Task: estimate the r²SCAN + spin-orbit coupling result for holes in NaSbP2S6 (P21).
Answer: Seebeck coefficient α for a doping density of 1e+18/cm³ at 300 K 596 μV/K, Seebeck coefficient α for a doping density of 1e+19/cm³ at 300 K 399 μV/K, Seebeck coefficient α for a doping density of 1e+20/cm³ at 300 K 209 μV/K and Seebeck coefficient α for a doping density of 1e+21/cm³ at 300 K 73 μV/K

Q: What does r²SCAN+U give for VTiCrO6 (P42nm) (remark: has imaginary modes)?
A: The lowest phonon frequency ω_min (imaginary shown as negative) is -151 cm^-1 and the largest phonon frequency in the Brillouin zone is 806 cm^-1.

Task: estimate the r²SCAN+U result for NiGeF6 (P-31c) (at 600 K).
Answer: phonon frequency at which cumulative κ_lat reaches 50% of the total 65 cm^-1 and phonon frequency at which cumulative κ_lat reaches 90% of the total 177 cm^-1

Task: estimate the r²SCAN + spin-orbit coupling result for Pt4SeS3 (P-4m2) (remark: The undoped crystal's own electrons and holes change the coefficient by 10 μV/K or more up to 10¹⁸ per cm³ at 600 K and up to 10¹⁹ at 900 K, and the second set's often at heavier doping and lower temperature too. Those values hang on the gap, and on giving electrons and holes the same relaxation time. r2SCAN usually makes a gap too narrow. HSE06 gives these bands a gap of 1.44 eV).
Answer: undoped conductivity σ along lattice vector a divided by scattering time τ at 300 K 8e-05 ×10¹⁸ per Ω m s, undoped conductivity σ along lattice vector a divided by scattering time τ at 600 K 0.039 ×10¹⁸ per Ω m s, undoped conductivity σ along lattice vector a divided by scattering time τ at 900 K 0.45 ×10¹⁸ per Ω m s, undoped electrical conductivity over relaxation time along the c axis at 300 K 3.1e-05 ×10¹⁸ per Ω m s, undoped electrical conductivity over relaxation time along the c axis at 600 K 0.020 ×10¹⁸ per Ω m s and undoped electrical conductivity over relaxation time along the c axis at 900 K 0.27 ×10¹⁸ per Ω m s

Q: What does r²SCAN give for Pt2Zr4N (Fd-3m)?
A: The largest phonon frequency in the Brillouin zone is 474 cm^-1, the average phonon frequency is 189 cm^-1, the equivalent Debye temperature for the first phonon frequency moment is 363 K, the widest phononic band gap is 156 cm^-1, the vibrational energy at 0 K is 35.2 meV per atom and the constant-volume specific heat (Cv, 298 K) is 0.208 J g⁻¹ K⁻¹.

Task: estimate the r²SCAN result for BeAlSiO4(OH) (P21/c).
Answer: Be RMS displacement per axis at 0 K 0.058 Å, Al RMS displacement per axis at 0 K 0.042 Å, H RMS displacement per axis at 0 K 0.140 Å, Si RMS displacement per axis at 0 K 0.038 Å and O RMS displacement per axis at 0 K 0.051 Å

Q: What does r²SCAN + spin-orbit coupling give for electrons in MgBeTe2 (Pmn21)?
A: The Seebeck coefficient α for a doping density of 1e+18/cm³ at 900 K is -584 μV/K, the Seebeck coefficient α for a doping density of 1e+19/cm³ at 900 K is -389 μV/K, the Seebeck coefficient α for a doping density of 1e+20/cm³ at 900 K is -213 μV/K and the Seebeck coefficient α for a doping density of 1e+21/cm³ at 900 K is -85 μV/K.

Q: What does r²SCAN give for BaSrMg2F8 (I-4)?
A: The Ba RMS displacement per axis at 0 K is 0.039 Å, the Sr RMS displacement per axis at 0 K is 0.042 Å, the Mg RMS displacement per axis at 0 K is 0.057 Å and the F RMS displacement per axis at 0 K is 0.072 Å.

Task: estimate the r²SCAN result for SnNa4O4 (P-1) (remark: without LO-TO splitting).
Answer: highest-frequency Γ mode without LO–TO splitting 672 cm^-1

Q: What does r²SCAN + spin-orbit coupling give for electrons in Zn(NO3)2·2H2O (P21/c) (remark: The electrons are so heavy that they may hop rather than move in bands, which the calculation assumes)?
A: The Seebeck coefficient α for a doping density of 1e+18/cm³ at 300 K is -763 μV/K, the Seebeck coefficient α for a doping density of 1e+19/cm³ at 300 K is -564 μV/K, the Seebeck coefficient α for a doping density of 1e+20/cm³ at 300 K is -366 μV/K and the Seebeck coefficient α for a doping density of 1e+21/cm³ at 300 K is -169 μV/K.

Q: What does r²SCAN + spin-orbit coupling give for holes in K4I2O9 (P63/mmc) (remark: The holes are so heavy that they may hop rather than move in bands, which the calculation assumes)?
A: The Seebeck coefficient α for a doping density of 1e+18/cm³ at 900 K is 762 μV/K, the Seebeck coefficient α for a doping density of 1e+19/cm³ at 900 K is 563 μV/K, the Seebeck coefficient α for a doping density of 1e+20/cm³ at 900 K is 365 μV/K and the Seebeck coefficient α for a doping density of 1e+21/cm³ at 900 K is 163 μV/K.

Q: What does r²SCAN + spin-orbit coupling give for SbAsS3 (Pnma)?
A: The n_i at 900 K is 2.5e+16 cm⁻³.